DFT results

[PBEsol] Ir4TiNb in F-43m: ΔEf = -0.3 eV/atom
[PBEsol] cubic CaZrO3 in Pm-3m: ΔEf = -3.2 eV/atom [measured: CaZrO3 (Pnma): formation enthalpy = -1766.9 kJ/mol (298 K)]
[PET-OMat-S (machine-learned potential)] Ti4Si3Ge in C2/m: ΔEf = -0.5 eV/atom
[revPBE] NbScCa2O6 in P4/mmm (remark: doubtful: it includes the strain energy of another functional's geometry): ΔEf = -2.8 eV/atom
[PBEsol] BiSbS3 in R3m (remark: doubtful: it includes the strain energy of another functional's geometry): ΔEf = -0.3 eV/atom
[PET-OMat-S (machine-learned potential)] GaSc5Y2N8 in C222: ΔEf = -1.6 eV/atom
[rSCAN] Ga4TeSeS2 in P3m1 (remark: doubtful: it includes the strain energy of another functional's geometry): ΔEf = -0.6 eV/atom
[LDA] Al2SeS in P-6m2 (remark: doubtful: it includes the strain energy of another functional's geometry): ΔEf = -0.8 eV/atom
[LAK] PtTa4C4Sn in P3m1 (remark: doubtful: it includes the strain energy of another functional's geometry): ΔEf = 0.0 eV/atom
[LDA] Sc4Se3Te3 in P2/m: ΔEf = -1.5 eV/atom
[PBEsol] VInO4 in I41/a: ΔEf = -2.1 eV/atom
[SevenNet-0 (machine-learned potential)] Fe2BaP2 in I4/mmm: ΔEf = -0.9 eV/atom
[MACE-MPA-0 (machine-learned potential)] InCuPd in P3m1: ΔEf = -0.2 eV/atom
[SevenNet-l3i5 (machine-learned potential)] Al3GaP2As2 in Pmm2: ΔEf = -0.5 eV/atom
[PBE] Ga2MoMn in P21/m: ΔEf = 0.0 eV/atom
[PBE+D3(BJ)] AgLuSeTe in R3m: ΔEf = -1.0 eV/atom
[optB86b-vdW] PdAuMn2 in Pmmm (remark: doubtful: it includes the strain energy of another functional's geometry): ΔEf = -0.1 eV/atom
[PBE] ferroelectric orthorhombic HfO2 (remark: doubtful: it includes the strain energy of another functional's geometry): ΔEf = -3.6 eV/atom [measured: HfO2 (monoclinic, P21/c): formation enthalpy = -1144.7 kJ/mol (298 K)]
[PBE] Mo2CoNi in Pmmm: ΔEf = 0.0 eV/atom
[LDA] CdFeSb2S2 in Pm: ΔEf = -0.3 eV/atom
[PET-OMat-S (machine-learned potential)] Cd3Zn2S3Se2 in Cm: ΔEf = -0.7 eV/atom
[MACE-MPA-0 (machine-learned potential)] GaInSc2O6 in R-3, R-3-type order, 0% pairs of dissimilar atoms: ΔEf = -2.7 eV/atom
[LDA+SOC] D022 Al3Ti (remark: doubtful: it includes the strain energy of another functional's geometry): ΔEf = -0.4 eV/atom [measured: formation enthalpy = -142.26 kJ/mol (298 K)]
[PET-OMat-S (machine-learned potential)] VWCN in I-4m2: ΔEf = -0.3 eV/atom
[PBEsol] Zn3HgCd2Se6 in P3m1: ΔEf = -0.5 eV/atom
[PBE] Bi2OTe2 in P4/nmm: ΔEf = -0.5 eV/atom
[PBEsol] PbSi4C5 in I-4m2: ΔEf = 0.2 eV/atom
[MACE-MPA-0 (machine-learned potential)] AlLuO3 in C2/m: ΔEf = -3.4 eV/atom
[PBEsol] CdMgSSe in R3m: ΔEf = -0.9 eV/atom
[LAK] AgZrTeSe in R3m (remark: doubtful: it includes the strain energy of another functional's geometry): ΔEf = -0.6 eV/atom
[LDA] Zn2PF in R-3m (remark: doubtful: it includes the strain energy of another functional's geometry): ΔEf = -0.7 eV/atom
[LDA] PtSnS2Se2 in P-3m1 (remark: doubtful: it includes the strain energy of another functional's geometry): ΔEf = -0.5 eV/atom